W4Se3Te5 [Pm]
functional: PBE+D3(BJ)
near-Fermi-level density of states (DOS, window half-width ≈ 0.4 eV): 0.268 states/eV per atom

ordered Ge2.5Si0.5N4 [I-4], Sb substitutional on Ge (site 2 of 2), 1 of 10 replaced
functional: DFT (PBEsol)
remark: doubtful
total spin moment per cell: 0.422 μ_B
highest spin magnetic moment among all atomic sites: 0.188 μ_B